BiNiO₄(1 1 0) surface (I4₁md, no. 109), 4.7 Å slab / HISS / calculated electronic band gap 2.45 eV
SnCr₄S₈(0 0 1) surface (F4̄3m, no. 216), 10.0 Å slab / PBEsol+DMFT / calculated electronic band gap 0.82 eV
SnHfSe₂Te₂ (C2/m, no. 12) / DFT-HSE06 / calculated electronic band gap 0.00 eV
Cu₃Au(1 0 0) surface (I4/mmm, no. 139), 5.6 Å slab / DFT-PBEsol / calculated electronic band gap 0.00 eV; vs measured: bulk Cu3Au (Fm-3m): band gap 0 eV (a metal, no gap)
Sn₂Ag₄La₃Ge₂(1 1 0) surface (C2/m, no. 12), 12.9 Å slab / DFT-HSE06 / calculated electronic band gap 0.00 eV
LaLi₃As₂, (101̄0)-cut slab, thickness: approx. 11 Å / DFT-HSE06 / calculated electronic band gap 0.71 eV
ZnMn₂O₆(112̄0) surface (P3̄1m, no. 162), 9.6 Å slab / DFT-HSE06 (remark: doubtful) / calculated electronic band gap 0.35 eV
Zn₃Mg₂S₅ (C2, no. 5) / DFT-HSE06 / calculated electronic band gap 3.75 eV
Ba5Mg (C2/m), (110) surface, 8.3 Å film / DFT-HSE06 / calculated electronic band gap 0.00 eV
Cu2Sb2O2SSe (P4mm) / B3PW91 / calculated electronic band gap 1.24 eV
AuLiS₂(1 0 0) surface (C2/m, no. 12), 16.8 Å slab / DFT-HSE06 (remark: doubtful: two programs disagree under PBEsol) / calculated electronic band gap 1.01 eV
CuScSSe (C2/m, no. 12) / vdW-DF3-opt1 / calculated electronic band gap 0.80 eV
Sc2Te3 (C2/m), (010) surface, 6.1 Å film / DFT-HSE06 / calculated electronic band gap 1.42 eV
InHfSc₂ (P4/mmm, no. 123) / HSE03+SOC / calculated electronic band gap 0.00 eV
PtRb₂Te₂(1 0 0) surface (Immm, no. 71), 10.0 Å slab / HISS+SOC / calculated electronic band gap 0.00 eV
SnTeS₄ (C2/m, no. 12), 2D sheet, 2 layers thick / HSE12 / calculated electronic band gap 1.54 eV